Computed values

compound & system & functional & result \\
\hline
[Ru(C$_3$H$_5$O$_3$)(H$_2$O)$_4$]²⁺ complex in water & octahedral, doublet, ligand bound by 1 alcohol OH and 1 carboxyl O, protonated at coordinated alcohol O; ligand, in any protonation state: L-lactate & B3LYP-D4/C-PCM with no outer waters & bond length from Ru to the ligand's carboxyl O 1.965 Å; bond length from Ru to the ligand's alcohol OH 2.065 Å; shortest bond length from Ru to water 2.037 Å; longest bond length from Ru to water 2.097 Å \\
[Ru(C$_8$H$_5$O$_4$)(OH)(H$_2$O)$_4$]⁺ cation in water & octahedral, doublet, ligand bound by 1 carboxyl O, protonated at carboxyl O; ligand, in any protonation state: phthalate & B3LYP-D4/C-PCM with no outer waters & bond length from Ru to the ligand's carboxyl O 2.026 Å; bond length from Ru to hydroxide 1.924 Å; shortest bond length from Ru to water 2.097 Å; longest bond length from Ru to water 2.136 Å \\